Computed values

MoCrW2O12 [#25] / PBE0 (remark: doubtful: it includes the strain energy of another functional's geometry) / energy of mixing from WMoO6 and WCrO6 in the Amm2 structure: 23.12 meV/atom